First-principles data

r2SCAN+DMFT at 600 K with a fixed double counting, paramagnetic predicts that Fe₄CoSb₄ in I4/m, #87 (double counting: fixed, kelvin: 600) has a charge gap of the paramagnetic DMFT solution of 0.0 eV and a largest long-lived local moment of the paramagnet along a single axis from dynamical mean-field theory of 1.51 μ_B. r2SCAN+rVV10 gives Ba5Sb4Te3 in P-3m1 a volume per atom of 40 Å^3/atom.